First-principles data

With r²SCAN on HSE06 geometries, we obtain for the Au-Ge pair (Au_Si–Ge_Si) in diamond cubic Si in No. 227 (charge 0, spin 3/2, about C3v symmetry, nucleus: Ge with 3 Si at 2.38 Å and 1 Au at 2.52 Å, part of the defect, 2.52 Å from the atom with the most spin) (remark: the ground state is unsure) a Voronoi atomic spin population ρ of 0.282 electrons.

With DD-PBE0 on HSE06 geometries, we obtain for the S-Ta pair (S_O–Ta_Hf) in monoclinic HfO₂ (charge 0, spin 1/2, on the O site with 3 Hf at a mean 2.08 Å, about C1 symmetry, nucleus: Hf with 7 O at 2.04 to 2.23 Å, 3.49 Å from the atom with the most spin) a Voronoi atomic spin population ρ of 0.006 electrons.

With r²SCAN on HSE06 geometries, we obtain for a Hf dopant on a Ga site (Hf_Ga) in zincblende AsGa in No. 216 (charge 0, spin 1/2, about D2 symmetry, nucleus: Ga with 4 As at 2.45 to 2.46 Å, 4.04 Å from the atom with the most spin, mean of 4 alike) (remark: another electronic state than HSE06's) a Voronoi atomic spin population ρ of 0.004 electrons.

With PBEsol on HSE06 geometries, we obtain for a Hf dopant on a Ge site (Hf_Ge) in alpha-quartz GeO₂ (charge +1, spin 1/2, about C1 symmetry, nucleus: Hf with 4 O at 1.90 to 2.11 Å, part of the defect, 2.11 Å from the atom with the most spin) a Voronoi atomic spin population ρ of -0.016 electrons.

With hybrid DFT (HSE06), we obtain for the Cd-Ge pair (Cd_Ga–Ge_Ga) in wurtzite GaN (charge +1, spin 1/2, about C1 symmetry, nucleus: Cd with 4 N at 2.13 to 2.27 Å, part of the defect, 2.27 Å from the atom with the most spin) a Voronoi atomic spin population ρ of 0.041 electrons, a s-projected spin magnetization within the atom's PAW sphere of -0.017 electrons, a spin-up minus spin-down p occupation in the atom's PAW sphere of 0.024 electrons, a d-orbital spin population in the atom's PAW sphere of 0.041 electrons and a Nf↑ − Nf↓ in the atom's PAW sphere of 0.003 electrons.

With r²SCAN on HSE06 geometries, we obtain for the F-N pair (F_O–N_O) in hexagonal La₂O₃ (charge -1, spin 1/2, on the O site with 6 La at a mean 2.73 Å and the O site with 4 La at a mean 2.39 Å, about Cs symmetry, nucleus: F with 6 La at 2.73 to 2.87 Å and 5 O at 3.02 to 3.10 Å, part of the defect, 5.04 Å from the atom with the most spin) (remark: this charge is never the stable one; the defect's images may have set the spin's place) a Voronoi atomic spin population ρ of 0.013 electrons.

Calculations on a Hg dopant on a Si site (Hg_Si) in beta-N₄Si₃ (charge -3, spin 1/2, about Cs symmetry, nucleus: Si with 4 N at 1.65 to 1.77 Å, 2.9 Å from the atom with the most spin, mean of 2 alike) with hybrid DFT (HSE06) (remark: this charge is never the stable one) yield a Voronoi atomic spin population ρ of -0.001 electrons, a s-projected spin magnetization within the atom's PAW sphere of -0.001 electrons and a spin-up minus spin-down p occupation in the atom's PAW sphere of -0.001 electrons.

Calculations on a Mn dopant on a Sn site (Mn_Sn) in cassiterite (O₂Sn) (charge +1, spin 2, about C2v symmetry, nucleus: Sn with 6 O at 2.05 to 2.11 Å, 3.59 Å from the atom with the most spin, mean of 2 alike) with PBEsol on HSE06 geometries yield a Voronoi atomic spin population ρ of 0.003 electrons.

With hybrid DFT (HSE06), we obtain for Fe on Ga's site next to Li on Ga's site in β-Ga2O3 in C2/m (charge +1, spin 3, on the Ga site with 4 O at a mean 1.84 Å and the Ga site with 6 O at a mean 2.00 Å, about C1 symmetry, nucleus: Ga with 4 O at 1.82 to 1.90 Å, 5.42 Å from the atom with the most spin) a Voronoi atomic spin population ρ of -0.007 electrons, a s-projected spin magnetization within the atom's PAW sphere of -0.005 electrons, a spin-up minus spin-down p occupation in the atom's PAW sphere of -0.010 electrons and a d-orbital spin population in the atom's PAW sphere of 0.005 electrons.

Calculations on a Nb dopant on a Zr site (Nb_Zr) in monoclinic O₂Zr in No. 14 (charge -1, spin 1, about C1 symmetry, nucleus: Zr with 7 O at 2.07 to 2.26 Å, 3.43 Å from the atom with the most spin) with PBEsol on HSE06 geometries yield a Voronoi atomic spin population ρ of 0.021 electrons.

Calculations on the F-N pair (F_O–N_O) in hafnon (HfO₄Si) (charge -1, spin 1/2, about Cs symmetry, nucleus: Si with 4 O at 1.64 to 1.68 Å and 1 Si at 2.64 Å, 2.64 Å from the atom with the most spin) with PBEsol on HSE06 geometries (remark: this charge is never the stable one) yield a Voronoi atomic spin population ρ of 0.131 electrons.

With r²SCAN on HSE06 geometries, we obtain for the B-P pair (B_Si–P_Si) in sinoite (N₂OSi₂) (charge -1, spin 1/2, about C1 symmetry, nucleus: Si with 1 O at 1.63 Å and 3 N at 1.71 to 1.74 Å, 3.16 Å from the atom with the most spin) (remark: this charge is never the stable one) a Voronoi atomic spin population ρ of 0.021 electrons.